r²SCAN+rVV10 gives C14H14N4S2 (P21/c, no. 14) a formation enthalpy of 0.0 eV atom⁻¹.
r²SCAN predicts that Ni1 Pr1 Si2 (Cmcm, no. 63) has a formation enthalpy of -0.8 eV atom⁻¹.
r²SCAN+U predicts that Cr2 Cu1 Ni1 O8 (C2/m, no. 12) has a formation enthalpy of -1.5 eV atom⁻¹.
r²SCAN predicts that Ag3 Al1 Au4 (P4/mmm, no. 123) has a formation enthalpy of -0.2 eV atom⁻¹.
r²SCAN predicts that Pd2 Sc1 Sr1 (P4/mmm, no. 123) has a formation enthalpy of -0.7 eV atom⁻¹.
r²SCAN predicts that Ce1 K3 O9 Ta2 (P-3m1, no. 164) has a formation enthalpy of -2.8 eV atom⁻¹.
r²SCAN predicts that Na3Sc2InO6 (C2/m) has a formation enthalpy of -2.7 eV atom⁻¹.
r²SCAN gives Au5 Ca6 (Immm, no. 71) a formation enthalpy of -0.8 eV atom⁻¹.